Co<sub>3</sub>PdNi<sub>3</sub> (R3), neutral vacancy on the palladium sublattice, 28-site supercell; r²SCAN; mean outward NN displacement Δr around the defect: -0.082 Å; displacement d<sub>max</sub> of the most displaced host atom: 0.110 Å
Ca<sub>2</sub>ScPt<sub>7</sub>P<sub>3</sub> (I-4m2), neutral scandium on the platinum site (site 2 of 4), 26-site supercell; r²SCAN; mean outward NN displacement Δr around the defect: -0.066 Å; displacement d<sub>max</sub> of the most displaced host atom: 0.368 Å
CdZn<sub>3</sub>O<sub>4</sub> (Pm), neutral vacancy on the zinc sublattice (site 1 of 6), 32-site supercell; r²SCAN; mean outward NN displacement Δr around the defect: 0.147 Å; displacement d<sub>max</sub> of the most displaced host atom: 0.219 Å
PbSn<sub>2</sub>S<sub>2</sub>Se (P2<sub>1</sub>), neutral lead on the selenium site, 24-site supercell; GGA-PBEsol; mean outward NN displacement Δr around the defect: 0.060 Å; displacement d<sub>max</sub> of the most displaced host atom: 0.153 Å